DFT results

transition-state theory on r2SCAN+rVV10 with PBEsol's prefactor gives the Co monomer on a monolayer of Ni strained pseudomorphically to Cu(100) (remark: not checked against measurements; the added element's arrangement is assumed) a rate per path of hopping in the easiest direction (25 °C) of 0.018 s⁻¹, a rate per path of hopping in the easiest direction (100 °C) of 14 s⁻¹, a rate per path of hopping in the easiest direction (250 °C) of 28000 s⁻¹ and a rate per path of hopping in the easiest direction (400 °C) of 1.8e+06 s⁻¹.

rev-vdW-DF2 gives atomic Cl adsorbed on Si-terminated C54-TiSi2(111) precovered with 4.4 CH3CH(CH3)O per nm² (1.36 nm² cell) (remark: the surface itself rearranges; the layer has a lower arrangement that the search missed; the search may have missed a lower arrangement of the layer) a shortest bond from adsorbate Cl to surface Si of 2.21 Å.

LAK on r2SCAN geometries gives a Zn atom (bonded to 4 O; 2.64 Å from the defect) at interstitial H (charge -1; as a hydroxyl; nearest metals Zn at 2.5 Å, Zn at 2.5 Å, In at 2.5 Å, Zn at 2.6 Å and Zn at 2.8 Å) in amorphous indium zinc oxide with an atomic In:Zn ratio of 1:2 (remark: such values missed their lab check; a learned potential made the glass; metals trap two of the electrons, and in HSE06 such forms are almost never as stable as charge +1) a quadrupole coupling C_Q of ⁶⁷Zn of 26.0 MHz.

LAK ΔSCF on r2SCAN geometries predicts that the O atom (of those within 4 Å) whose 1s level changes most at an O vacancy holding one H (charge +1) in amorphous InGaZnO4 generated with a cooling rate of 270 K/ps (remark: not checked against measurements; a learned potential made the glass; without the cell's charged background, about 0.2 eV higher per unit of positive charge; some sites include a lasting rearrangement of the glass) has a core-level O 1s binding-energy shift (relative to its element's mean in the defect-free film, mean over 24 sites) of 0.13 eV, a core-level O 1s binding-energy shift (relative to its element's mean in the defect-free film, lowest of 24 sites) of -0.74 eV, a core-level O 1s binding-energy shift (relative to its element's mean in the defect-free film, highest of 24 sites) of 0.74 eV, a core-level O 1s binding-energy shift (relative to its element's mean in the defect-free film, mean over the 3 sites where it's bonded to 1 Ga and 2 Zn) of -0.29 eV, a core-level O 1s binding-energy shift (relative to its element's mean in the defect-free film, mean over the 3 sites where it's bonded to 2 In and 1 Ga) of 0.36 eV and a core-level O 1s binding-energy shift (relative to its element's mean in the defect-free film, mean over the 3 sites where it's bonded to 2 In, 1 Ga and 1 Zn) of 0.27 eV.

r2SCAN + T-matrix and Boltzmann transport predicts that a C substitutional on O in beta-gallia (C2/m) (3-coordinated O site next to two Ga_tet, uncharged, C off-site in the optimized geometry, [defect] = 1x10^20 cm^-3) (remark: this method missed its lab check) has a mean phonon-defect scattering rate from the force-constant change alone (1.5 THz) of 0.99 ns⁻¹, a mean phonon-defect scattering rate from the force-constant change alone (2 THz) of 4.9 ns⁻¹, a mean phonon-defect scattering rate from the force-constant change alone (3 THz) of 15 ns⁻¹, a mean phonon-defect scattering rate from the force-constant change alone (4 THz) of 65 ns⁻¹ and a mean phonon-defect scattering rate from the force-constant change alone (6 THz) of 83 ns⁻¹.

ωB97X-D3(BJ) gives gaseous BOF2⁺ (triplet, cation of: difluorooxoboron) a harmonic wavenumber (mode 1 of 6 in ascending order) of 252 cm-1, a harmonic wavenumber (mode 2 of 6 in ascending order) of 398 cm-1, a harmonic wavenumber (mode 3 of 6 in ascending order) of 518 cm-1, a harmonic wavenumber (mode 4 of 6 in ascending order) of 564 cm-1, a harmonic wavenumber (mode 5 of 6 in ascending order) of 1122 cm-1 and a harmonic wavenumber (mode 6 of 6 in ascending order) of 1775 cm-1.

non-spin-polarized r2SCAN+rVV10//rev-vdW-DF2 in VASP gives SiHOH(ads) → OH(ads) + SiH(ads) on Mo(110) (remark: the same calculation in rev-vdW-DF2 missed its lab check; these minima needn't be the lowest) a forward barrier from the local minimum just before the transition state of 0.258 eV and a reverse barrier from the local minimum just after the transition state of 0.901 eV.

ωB97X-D3(BJ) predicts that gaseous Y(MeCp)3⁻ (doublet, anion of: tris(methylcyclopentadienyl)yttrium) (remark: more diffuse functions might bind the anion more) has a zero-point energy of 9.096 eV.